Simulation summary

formula; space group; theory; closest Pd–Sb contact distance [angstrom]; closest Pd–Sn contact distance [angstrom]
SnPd3Sb2; P21/m; r2SCAN meta-GGA; 2.68; 2.72